Simulation summary

Q: What does DFT (PBEsol) give for magnesium carbide (MgC₂) (space group P4₂/mnm, no. 136) (biaxial ε_∥ = +3%, (100) plane)?
A: The total energy per atom referenced to zero strain is 4.440 meV per atom and the ⟨σ_∥⟩ (tension positive) is 1.995 GPa.

Task: estimate the HLE17 result for Sr4Mg4Ga3Sn (space group Pm).
Answer: calculated E_g 0.00 eV

Task: estimate the r2SCAN meta-GGA result for cesium potassium sulfide (CsK₃S₂) (space group P4̄m2, no. 115) (in the CsRb₃S₂ lattice).
Answer: elastic tensor component C13 4.92 GPa, elastic tensor component C33 25.07 GPa, elastic tensor component C44 2.70 GPa, polycrystalline Poisson's ratio ν (Hill average) 0.305, polycrystalline longitudinal elastic wave velocity v_l 2.959 km/s and shear sound speed (polycrystalline) 1.567 km/s

Q: What does DFT (PBEsol) give for the Ba-Pt-Cu compound BaPt₃Cu₂ (space group P6/mmm, no. 191)?
A: The enthalpy of formation is -0.48 eV/atom.